Computed values

r2SCAN+rVV10 with independent particles and r2SCAN+rVV10's gap, at long wavelengths gives Ba2NF (space group R-3m, no. 166) (gap: own, wavelength: 589, thickness: 500) a zero-frequency IPA refractive index n(0) of 2.32 and an independent-particle birefringence Δn in the long-wavelength limit of 0.003.
r2SCAN with independent particles and HSE06's gap, at long wavelengths predicts that Pb2(BO3)F (space group P1, no. 1) (gap: HSE06, wavelength: 589, thickness: 500) has a zero-frequency IPA refractive index n(0) of 2.01 and an independent-particle birefringence Δn in the long-wavelength limit of 0.134.
r2SCAN with independent particles and HSE06's gap, at long wavelengths gives LiAlF4 (lithium aluminum tetrafluoride) (space group Cccm, no. 66) (gap: HSE06, wavelength: 589, thickness: 500) a zero-frequency IPA refractive index n(0) of 1.32 and an independent-particle birefringence Δn in the long-wavelength limit of 0.005.
r2SCAN with independent particles and HSE06's gap, at long wavelengths predicts that Na12Ti2SiS12 (space group P-42_1c, no. 114) (gap: HSE06, wavelength: 589, thickness: 500) has a zero-frequency IPA refractive index n(0) of 2.04 and an independent-particle birefringence Δn in the long-wavelength limit of 0.042.
r2SCAN with independent particles and HSE06's gap, at long wavelengths gives Li2TiTe3 (space group C2/m, no. 12) (gap: HSE06, wavelength: 589, thickness: 500) a zero-frequency IPA refractive index n(0) of 3.98 and an independent-particle birefringence Δn in the long-wavelength limit of 0.855.
r2SCAN with independent particles and HSE06's gap, at long wavelengths gives BaNb2O4 (space group Pbcm, no. 57) (gap: HSE06, wavelength: 589, thickness: 500) a zero-frequency IPA refractive index n(0) of 2.79 and an independent-particle birefringence Δn in the long-wavelength limit of 0.686.
r2SCAN with independent particles and HSE06's gap, at long wavelengths gives TiS2 (space group P-3m1) (gap: HSE06, wavelength: 589, thickness: 500) a zero-frequency IPA refractive index n(0) of 2.60 and an independent-particle birefringence Δn in the long-wavelength limit of 0.893.
r2SCAN with independent particles and rev-vdW-DF2's gap, at long wavelengths gives GaTeI (space group Pna2_1, no. 33) (gap: own, wavelength: 589, thickness: 500) a zero-frequency IPA refractive index n(0) of 2.83 and an independent-particle birefringence Δn in the long-wavelength limit of 0.084.
r2SCAN with independent particles and HSE06's gap, at long wavelengths predicts that Cs3CuAu2As2 (space group C2/m) (gap: HSE06, wavelength: 589, thickness: 500) has a zero-frequency IPA refractive index n(0) of 2.65 and an independent-particle birefringence Δn in the long-wavelength limit of 0.266.
r2SCAN with independent particles and HSE06's gap, at long wavelengths predicts that NaNbI2Cl6 (space group P-1, no. 2) (gap: HSE06, wavelength: 620, thickness: 500) has a zero-frequency IPA refractive index n(0) of 2.20 and an independent-particle birefringence Δn in the long-wavelength limit of 0.463.
r2SCAN with independent particles and G0W0's gap, at long wavelengths predicts that BaAl2Se4 (space group Cccm, no. 66) (gap: G0W0, wavelength: 230, thickness: 500) has a zero-frequency IPA refractive index n(0) of 2.11 and an independent-particle birefringence Δn in the long-wavelength limit of 0.063.
r2SCAN with independent particles and HSE06's gap, at long wavelengths gives Ba2(O2)F2 (space group C2/m, no. 12) (gap: HSE06, wavelength: 589, thickness: 500) a zero-frequency IPA refractive index n(0) of 1.65 and an independent-particle birefringence Δn in the long-wavelength limit of 0.078.